First-principles data

Q: What does r2SCAN + SOC give for holes in InSbS (space group Cm) (remark: The undoped crystal's own electrons and holes change the coefficient by 10 μV/K or more up to 10¹⁸ per cm³ at 900 K, and the second set's often at heavier doping and lower temperature too. Those values hang on the gap, and on giving electrons and holes the same relaxation time. r2SCAN usually makes a gap too narrow. HSE06 gives these bands a gap of 1.22 eV)?
A: The thermopower at 600 K for a doping level of 1e+18 cm⁻³ is 583 uV/K, the thermopower at 600 K for a doping level of 1e+19 cm⁻³ is 385 uV/K, the thermopower at 600 K for a doping level of 1e+20 cm⁻³ is 192 uV/K and the thermopower at 600 K for a doping level of 1e+21 cm⁻³ is 61 uV/K.

Q: What does r2SCAN + SOC give for n-type conduction in Sn2Hg3Cs2S8 (space group P-1)?
A: The thermopower at 300 K for a doping level of 1e+18 cm⁻³ is -360 uV/K, the thermopower at 300 K for a doping level of 1e+19 cm⁻³ is -175 uV/K and the thermopower at 300 K for a doping level of 1e+20 cm⁻³ is -52 uV/K.